Calculated properties

compound; symmetry; theory; result
CaPt2Zn2; I4/mmm; r²SCAN; "reflectance (450 nm) 59 %; reflectance (550 nm) 63 %; reflectance (633 nm) 64 %; reflectance (650 nm) 64 %"
Hf4In5Al2; P2/m; r²SCAN; "interband ε2 (3 eV) 19; interband ε2 (5 eV) 11"
C10H10Br6CuN2; P-1; r2SCAN+rVV10; "field gradient Vzz (Cu) -13.4 ×10²¹ V/m²; field gradient's asymmetry (Cu) 0.07; quadrupole coupling size (Cu) 71.2 MHz; highest NQR line (Cu) 35.6 MHz"
ordered AlAs0.5P0.5; I-42d; r2SCAN shifted to the HSE06 gap; "refractive index at long wavelengths 2.76; electronic permittivity 7.64; refractive index at 589 nm 2.97; birefringence at long wavelengths 0.002; birefringence at 589 nm 0.002; onset of direct absorption at 1 per μm 3.58 eV"
Ba3Mg4Ag4; Immm; r²SCAN; "states at the Fermi level per eV per atom of its element (Ba 5d) 0.92; states at the Fermi level per eV per atom of its element (Ag 4d) 0.024"
Ca2Rh3P2; C2/m; r²SCAN; "colour CIELAB (L*) 73; colour CIELAB (a*) 1; colour CIELAB (b*) 2; colour CIELAB (C*) 3"
PbY2O2; I4/mmm; r²SCAN; "nearest neighbours (Y–O) 2.21 Å; nearest neighbours (Pb–Y) 3.63 Å"
C16H16ClNO2S2; Pc; r2SCAN+rVV10; "electrons per atom (filled shells, N 2p) 3.1; band centre from the valence band top (filled shells, N 2p) -5.23 eV; electrons per atom (filled shells, S 3p) 4.1; band centre from the valence band top (filled shells, S 3p) -2.08 eV; electrons per atom (filled shells, Cl 3p) 5.0; band centre from the valence band top (filled shells, Cl 3p) -3.81 eV"